DFT results

According to r²SCAN+rVV10, Sb incorporated on the Pb sublattice in TiHfPb2O6 [P4mm, no. 99] (1 out of 8) (remark: doubtful: the moment doesn't fit the electron count, so bands are partly filled on this k-mesh) has a total spin moment per cell of 0.704 μ_B and a largest atomic spin magnetic moment of 0.157 μ_B. According to DFT (LDA), a neutral Sr vacancy in BaSr2P2O8 [R-3m] (26-atom cell) has a total spin moment per cell of 1.997 μ_B and a largest atomic spin magnetic moment of 0.242 μ_B. At the r²SCAN+D3(BJ)-ATM level, Sb incorporated on the Se sublattice (site 4 of 7) in GaIn7TeSe7 [P3m1, no. 156] (1 out of 28) (remark: doubtful: the moment doesn't fit the electron count, so bands are partly filled on this k-mesh) shows a total spin moment per cell of 0.892 μ_B and a largest atomic spin magnetic moment of 0.121 μ_B. According to DFT (LDA), Fe incorporated on the Mo sublattice (site 2 of 4) in Mo4S3Se2Te3 [P3m1, no. 156] (1 out of 12) (remark: doubtful: the moment doesn't fit the electron count, so bands are partly filled on this k-mesh) has a total spin moment per cell of 1.681 μ_B and a largest atomic spin magnetic moment of 1.289 μ_B. According to DFT (LDA), a neutral vacant Na site in antiperovskite Na3OCl (periodic cell with 35 atoms) has a total spin moment per cell of 1 μ_B and a largest atomic spin magnetic moment of 0.240 μ_B. According to r²SCAN+rVV10, Cd substituting for In in InTe [P63/mmc] (1 in 16) (remark: doubtful: the moment doesn't fit the electron count, so bands are partly filled on this k-mesh) has a total spin moment per cell of 0.555 μ_B and a largest atomic spin magnetic moment of 0.026 μ_B. At the r²SCAN+D4 level, Si incorporated on the Al sublattice (site 1 of 2) in Al2In5P7 [Cm, no. 8] (1 out of 6) (remark: doubtful) shows a total spin moment per cell of 0.375 μ_B and a largest atomic spin magnetic moment of 0.054 μ_B. At the PBE+D3(BJ) level, a neutral vacant Al site (next to 1 C and 3 N) in Al6C3N2 [R-3m, no. 166] (periodic cell with 33 atoms) (remark: doubtful) shows a total spin moment per cell of 0.126 μ_B and a largest atomic spin magnetic moment of 0.021 μ_B. According to r²SCAN+rVV10, Pb incorporated on the In sublattice (next to 1 In and 3 Te) in GaIn3Te2Se2 [P3m1, no. 156] (1 out of 12) (remark: doubtful: the moment doesn't fit the electron count, so bands are partly filled on this k-mesh) has a total spin moment per cell of 0.707 μ_B and a largest atomic spin magnetic moment of 0.087 μ_B. At the DFT-PBEsol level, Sb incorporated on the C sublattice in alpha-cristobalite-like CO2 (12.5% Sb doping) shows a total spin moment per cell of 1 μ_B and a largest atomic spin magnetic moment of 0.141 μ_B. According to DFT-PBEsol, a neutral vacant As site (site 3 of 3) in ordered AlP0.5As0.5 [Cm, no. 8] (periodic cell with 48 atoms) (remark: doubtful: the moment doesn't fit the electron count, so bands are partly filled on this k-mesh) has a total spin moment per cell of 0.834 μ_B and a largest atomic spin magnetic moment of 0.043 μ_B. At the DFT-PBE level, neutral Mg on the Si site in ringwoodite (Mg2SiO4) (periodic cell with 56 atoms) shows a total spin moment per cell of 2 μ_B and a largest atomic spin magnetic moment of 0.221 μ_B. At the rVV10 level, a neutral vacant Te site (site 3 of 3) in ordered MoSe0.5Te1.5 [P3m1, no. 156] (periodic cell with 24 atoms) (remark: doubtful) shows a total spin moment per cell of 0.125 μ_B and a largest atomic spin magnetic moment of 0.039 μ_B. At the DFT-PBEsol level, Ga incorporated on the Ge sublattice in Na2GeO3 [Cmc2_1, no. 36] (1 out of 6) shows a total spin moment per cell of 1 μ_B and a largest atomic spin magnetic moment of 0.307 μ_B. At the DFT-PBE level, Sb incorporated on the Si sublattice in InScSi2O7 [C2, no. 5] (1 out of 6) shows a total spin moment per cell of 0.999 μ_B and a largest atomic spin magnetic moment of 0.274 μ_B. According to DFT-r2SCAN, a neutral H interstitial in LaCoSi [P4/nmm] (24-atom cell) (remark: doubtful) has a total spin moment per cell of 2.515 μ_B.